DFT results

Crystal & Symmetry & Theory & Quadrupole coupling size (Au) [MHz] & Highest NQR line (Au) [MHz] \\
\hline
AuBa$_2$Ge$_3$Pd$_4$ & P$\bar{4}$m2 & r²SCAN & 154 & 76.8 \\